First-principles data

compound; symmetry; case; theory; remark; result
(110)-oriented silicon with hydrogen surface termination outside the reaction site; -; band of the bend of SiH bonded to three Si (4 modes per cell) at the reacting site before the step SiH3Cl(g) → SiH3* + Cl* (at two bonded surface atoms (bare Si and bare Si)), slab model with a cell area of 1.3 nm²; rev-vdW-DF2; -; harmonic band position averaged over modes with intensities as weights 606 1/cm
β-Si3N4(0001) with 6.0 NH2/nm² and 6.0 NH/nm²; -; "band of the twist of NH2 bonded to two Si (mixed with the Mo-N stretch of N bonded to Mo and Si; Si-N stretch of N bonded to Mo and Si; the lower in wavenumber of 2 such; one mode per cell) at the reacting site after the step N-MoF5* + N2H4 → N-MoF4(NHNH2)* + HF (earlier: MoF6 binds at N-H and loses F as HF; one surface proton had also moved), slab model with a cell area of 1.5 nm²"; rev-vdW-DF2; "such values missed their lab check in r2SCAN+rVV10; the product may have lower forms"; harmonic frequency 1063 1/cm
hydroxylated monoclinic HfO2(-111), with 2.3 terminal OH and 2.3 bridging OH per nm²; -; "band of the W-O stretch of O bonded to W (mixed with the bend of OH bonded to two Hf; one mode per cell) at the reacting site after the step O-H* + WF6 → O-WF5* + HF, 1.3 nm² cell"; r2SCAN+rVV10; "such values missed their lab check in r2SCAN+rVV10; the product may have lower forms"; "harmonic frequency 999 1/cm; harmonic frequency ω of the deuterated analog (D for H) 996 1/cm"
alpha-quartz silicon(IV) oxide; -; complex formed by Sn at the Si position and C at the Si position (SnSi–CSi), charge 0, C1 symmetry, local vibrational mode: the 5th highest of 5, mostly of atoms other than the defect's C, in a phonon gap; r2SCAN; "its lab check passed, but had no case like this; the structure may be metastable in r2SCAN; may lie within the host's longitudinal optical band"; "harmonic vibrational frequency 886 1/cm; harmonic frequency with ¹³C substituted for ¹²C at the defect C atom 884 1/cm"
fluorinated α-Al2O3(0001), with 15.3 bridging F per nm²; -; "band of the skeletal bend at Al bonded to three F and three O (mixed with the symmetric Al-F stretch of F bonded to two Al; motion of the slab's own bonds; one mode per cell), slab model with a cell area of 1.4 nm²"; r2SCAN+rVV10; "such values missed their lab check in r2SCAN+rVV10; less sure, as it couples to atoms that were held"; harmonic frequency 744 1/cm
pristine Co(0001) slab; -; "band of the twist of CH2 bonded to C and S (mixed with the rock of CH3 bonded to C; the lower in wavenumber of 2 such; one mode per cell) at the reacting site after the step EtSH → SEt* + H* (EtSH dissociates at a bond to H), slab model with a cell area of 0.8 nm²"; rev-vdW-DF2; "such values missed their lab check in r2SCAN+rVV10; the product may have lower forms"; harmonic frequency 967 1/cm
monoclinic zirconium(IV) oxide; P21/c; complex formed by H in an interstitial position and a missing O atom (H_i–v_O), charge 0, at a 3-fold site of O, C1 symmetry, local vibrational mode: the highest of 2; HSE06 at r2SCAN's lattice; the H fills the vacancy; harmonic vibrational frequency 1386 1/cm
wurtzite GaN; P63mc; Al on Ga's site next to interstitial F, charge +1, Cs symmetry, local vibrational mode: the 3rd highest of 7, mainly a stretch of N-F; r2SCAN; may lie within the host's longitudinal optical band; harmonic vibrational frequency 766 1/cm
4H-carborundum; P63mc; complex formed by H in an interstitial position and O at the C position (H_i–O_C), 4H polytype, charge +1, C1 symmetry, local vibrational mode: the 3rd highest of 4, a bend or wag of H across its bonds to Si and Si; HSE06 at r2SCAN's lattice; "the structure may be metastable in r2SCAN; may lie within the host's longitudinal optical band"; harmonic vibrational frequency 997 1/cm